First-principles data

Crystal  System  Functional  Remark  Distance between cation planes 7 and 8, counting from the positively polarised side [Å]  Distance between cation planes 8 and 9, counting from the positively polarised side [Å]  Distance between cation planes 9 and 10, counting from the positively polarised side [Å]  Distance between cation planes 10 and 11, counting from the positively polarised side [Å]  Distance between cation planes 11 and 12, counting from the positively polarised side [Å]
a free-standing (011) film of 12 cation layers cut from polar orthorhombic (Pca21) ZrO2  polar axis c, bare  r²SCAN+rVV10  not checked against measurements; it may have no barrier to the lower form; only metastable  1.758  1.877  1.689  1.999  1.488